Computed values

| formula | case | theory | remark | relative change in ideal tensile strength versus bulk loaded along the same direction in the primitive cell [%] |
|---|---|---|---|---|
| Σ99 (771)[1-10] symmetric tilt grain boundary in fcc Cu | pulled along its normal at 0 K with the lateral lattice held, 66-site bicrystal 2.5 Å across at its narrowest with boundaries 12 Å apart | r2SCAN meta-GGA | not checked against measurements; a lower structure of the boundary exists; the boundary gave way in part first, so it may depend much on the loading steps; too small to tell from the scatter between runs | -2.9 |
| Σ19 (331)[1-10] symmetric tilt grain boundary in fcc Ir | pulled along its normal at 0 K with the lateral lattice held, 28-site bicrystal 2.7 Å across at its narrowest with boundaries 13 Å apart | GGA-PBEsol | not checked against measurements | -21.8 |
| fcc-Ag Σ3 (111)/[1-10] STGB | pulled along its normal at 0 K with the lateral lattice held, 12-site bicrystal 2.9 Å across at its narrowest with boundaries 14 Å apart | RPBE | not checked against measurements; too small to tell from the scatter between runs | 0.5 |